{"formula": "Sr2IrPtSi2", "sg": "No. 115", "case": "+5.4% shear strain between [100] and [001]", "xc": "DFT-r2SCAN", "near-Fermi-level density of states (DOS, window half-width ≈ 0.2 eV) [states/eV per atom]": 0.296, "energy difference ΔE with respect to the unstrained lattice [meV atom⁻¹]": 4.848, "stress in shear [GPa]": 1.165}
{"formula": "MnAl2B2", "sg": "P4/mbm", "xc": "DFT-r2SCAN", "atomic volume [Å^3/atom]": 10}